Calculated properties

gaseous CH3Cl⁺, doublet, cation of: chloromethane by ωB97X-D3(BJ) → largest H–C–H bond angle 118 degrees